DFT results

[DFT (r2SCAN)] amorphous Si67N33 at 2.591 g/cm³ (remark: a learned potential made the glass): εs = 12.443